{"formula": "amorphous In-Ga-Zn oxide (In:Ga:Zn = 1:1:2)", "case": "O atom (bonded to 3 In and 1 Zn at 1.97 to 2.22 Å), defect-free, quenched sample 4", "xc": "r²SCAN", "remark": "such values missed their lab check; a learned potential made the glass", "C_Q(¹⁷O) [MHz]": -2.98, "EFG asymmetry parameter η": 0.55}
{"formula": "amorphous oxide with a metal composition of In:Ga:Zn = 4:2:3", "case": "O atom (bonded to 2 In and 2 Zn at 1.91 to 2.26 Å), quenched sample no. 5, free of defects", "xc": "LAK on r2SCAN geometries", "remark": "such values missed their lab check; a learned potential made the glass", "C_Q(¹⁷O) [MHz]": 1.73}
{"formula": "amorphous In-Ga-Zn oxide (In:Ga:Zn = 2:2:1)", "case": "O atom (bonded to 1 In, 1 Ga and 1 Zn at 1.89 to 2.05 Å), defect-free, quenched sample 8", "xc": "LAK on r2SCAN geometries", "remark": "such values missed their lab check; a learned potential made the glass", "C_Q(¹⁷O) [MHz]": 4.01}
{"formula": "amorphous oxide with a metal composition of In:Ga:Zn = 1:2:1", "case": "O atom (bonded to 1 In and 2 Ga; to 2 In and 2 Ga without the defect; 3.16 Å from the defect) at an O vacancy (charge +2; the missing O was bonded to 3 In; nearest metals In at 2.3 Å, In at 2.5 Å, In at 2.7 Å, Ga at 3.3 Å and Ga at 3.9 Å)", "xc": "LAK on r2SCAN geometries", "remark": "such values missed their lab check; a learned potential made the glass", "C_Q(¹⁷O) [MHz]": 3.13}
{"formula": "amorphous InGaZnO₄ cooled from the melt at 3 K/ps", "case": "O atom (bonded to 2 Ga and 1 Zn; 3.51 Å from the defect) at interstitial H (charge -1; as a hydroxyl; nearest metals Ga at 2.4 Å, Zn at 2.5 Å, Ga at 2.5 Å, Zn at 2.7 Å and Zn at 2.8 Å)", "xc": "LAK on r2SCAN geometries", "remark": "such values missed their lab check; a learned potential made the glass; it may ionize in a larger cell; metals trap two of the electrons, and in HSE06 such forms are almost never as stable as charge +1; includes a lasting rearrangement of the glass", "C_Q(¹⁷O) [MHz]": 4.70}
{"formula": "amorphous In-Ga-Zn oxide (In:Ga:Zn = 4:1:1)", "case": "O atom (bonded to 4 In; 3.77 Å from the defect) at interstitial H (charge +1; as a hydroxyl; nearest metals In at 2.4 Å, In at 2.6 Å, In at 2.7 Å, Zn at 2.7 Å and In at 3.1 Å)", "xc": "HSE06 on r2SCAN geometries", "remark": "such values missed their lab check; a learned potential made the glass", "C_Q(¹⁷O) [MHz]": 3.74}
{"formula": "amorphous oxide with a metal composition of In:Ga:Zn = 3:1:1", "case": "O atom (bonded to 3 Ga; 3.51 Å from the defect) at interstitial H (charge -1; as H on metal; nearest metals Zn at 1.7 Å, In at 1.9 Å, Zn at 2.5 Å, Ga at 3.0 Å and In at 3.1 Å)", "xc": "r²SCAN", "remark": "such values missed their lab check; a learned potential made the glass; usually not the lowest form at this charge", "C_Q(¹⁷O) [MHz]": 6.08, "EFG asymmetry parameter η": 0.09}
{"formula": "amorphous In-Ga-O with In:Ga = 1:1", "case": "O atom (bonded to 2 In and 1 Ga; to 1 In and 2 Ga without the defect; 2.51 Å from the defect) at an O vacancy holding one H (charge +1; as H on metal; the missing O was bonded to 2 In and 2 Ga; nearest metals In at 2.2 Å, Ga at 2.4 Å, Ga at 2.4 Å, In at 2.8 Å and Ga at 3.4 Å)", "xc": "LAK on r2SCAN geometries", "remark": "such values missed their lab check; a learned potential made the glass", "C_Q(¹⁷O) [MHz]": 4.19}
{"formula": "amorphous oxide with a metal composition of In:Ga:Zn = 5:1:3", "case": "O atom (neighbours Ga at 1.81 Å (which has 4 O), Zn at 1.92 Å (4 O), In at 2.11 Å (5 O); 2.8 Å from the defect) at an O vacancy (charge 0; the missing O was bonded to 2 In, 1 Ga and 1 Zn; nearest metals Ga at 1.8 Å, In at 2.1 Å, In at 2.1 Å, Zn at 2.5 Å and Ga at 3.5 Å)", "xc": "r²SCAN", "remark": "such values missed their lab check; a learned potential made the glass", "C_Q(¹⁷O) [MHz]": 4.41, "EFG asymmetry parameter η": 0.24}
{"formula": "amorphous oxide with a metal composition of In:Ga:Zn = 2:1:2", "case": "O atom (bonded to 2 In, 1 Ga and 1 Zn; 3.74 Å from the defect) at an O vacancy holding two H (charge 0; as two H on metals; the missing O was bonded to 3 In and 1 Ga; nearest metals Ga at 1.9 Å, In at 2.3 Å, In at 2.6 Å, In at 2.6 Å and Ga at 3.3 Å)", "xc": "HSE06 on r2SCAN geometries", "remark": "such values missed their lab check; a learned potential made the glass", "C_Q(¹⁷O) [MHz]": 2.61}
{"formula": "amorphous Ga-Zn oxide (Ga:Zn = 1:1)", "case": "O atom (bonded to 2 Ga and 2 Zn; 2.71 Å from the defect) at an O vacancy holding one H (charge +1; as H on metal; the missing O was bonded to 2 Ga and 1 Zn; nearest metals Zn at 1.9 Å, Ga at 2.1 Å, Ga at 2.2 Å, Ga at 3.2 Å and Zn at 3.2 Å)", "xc": "r²SCAN", "remark": "such values missed their lab check; a learned potential made the glass", "C_Q(¹⁷O) [MHz]": -2.36, "EFG asymmetry parameter η": 0.83}
{"formula": "amorphous In-Ga-Zn oxide (In:Ga:Zn = 1:1:4)", "case": "O atom (bonded to 4 Zn at 1.94 to 2.00 Å), defect-free, quenched sample 1", "xc": "LAK on r2SCAN geometries", "remark": "such values missed their lab check; a learned potential made the glass", "C_Q(¹⁷O) [MHz]": -1.64}
{"formula": "amorphous In-Zn oxide (In:Zn = 1:1)", "case": "O atom (bonded to 3 In and 1 Zn; 3.32 Å from the defect) at an O vacancy holding one H (charge +1; as H on metal; the missing O was bonded to 1 In and 3 Zn; nearest metals Zn at 1.9 Å, Zn at 2.0 Å, Zn at 2.2 Å, In at 2.4 Å and Zn at 3.0 Å)", "xc": "HSE06 on r2SCAN geometries", "remark": "such values missed their lab check; a learned potential made the glass", "C_Q(¹⁷O) [MHz]": -2.10}
{"formula": "amorphous In-Ga-O with In:Ga = 2:1", "case": "O atom (neighbours In at 2.08 Å (which has 5 O), In at 2.10 Å (6 O), In at 2.24 Å (6 O); 2.49 Å from the defect) at an O vacancy (charge 0; the missing O was bonded to 4 In; nearest metals In at 1.9 Å, In at 2.1 Å, In at 2.2 Å, In at 2.6 Å and In at 3.6 Å)", "xc": "LAK on r2SCAN geometries", "remark": "such values missed their lab check; a learned potential made the glass; it may ionize in a larger cell", "C_Q(¹⁷O) [MHz]": 4.99, "EFG asymmetry parameter η": 0.28}
{"formula": "a-Ga₂O₃", "case": "O atom (bonded to 4 Ga; 2.65 Å from the defect) at interstitial H (charge -1; as H on metal; nearest metals Ga at 1.5 Å, Ga at 2.7 Å, Ga at 2.9 Å, Ga at 3.1 Å and Ga at 3.4 Å)", "xc": "HSE06 on r2SCAN geometries", "remark": "such values missed their lab check; a learned potential made the glass; usually not the lowest form at this charge", "C_Q(¹⁷O) [MHz]": 1.75}
{"formula": "amorphous oxide with a metal composition of In:Ga:Zn = 1:3:6", "case": "O atom (bonded to 1 Ga and 3 Zn; 3.32 Å from the defect) at an O vacancy holding two H (charge 0; as two H on metals; the missing O was bonded to 1 Ga and 3 Zn; nearest metals Ga at 1.9 Å, Zn at 2.0 Å, Zn at 2.0 Å, Zn at 2.3 Å and Ga at 3.4 Å)", "xc": "r²SCAN", "remark": "such values missed their lab check; a learned potential made the glass", "C_Q(¹⁷O) [MHz]": -2.91, "EFG asymmetry parameter η": 0.77}